{"formula": "LiLaSn2O6", "sg": "#25", "xc": "DFT-LDA", "calculated direct gap E_g,dir [eV]": 2.274}